With r²SCAN + T-matrix and Boltzmann transport, we obtain for F(C) in 4H-SiC (4H polytype, hexagonal C site, charge state -1, F relaxed off-center, free-carrier scattering neglected, defect concentration 1×10²⁰ cm⁻³, RTA at 300 K) (remark: this method missed its lab check on dopants that give free carriers; the defect's scattering is probably a little low) a phonon frequency at 50% thermal conductivity accumulation of 2.4 THz and a phonon MFP Λ at κ_cum/κL = 50% of 2800 nm.